With AM05, we obtain for a neutral O monovacancy (VO) (next to 6 Ba) in tetragonal Ba4O6Rh (I4/mmm, tetragonal) (periodic cell with 33 atoms) a density of states within about 0.4 eV of the Fermi level of 0.360 states/eV per atom.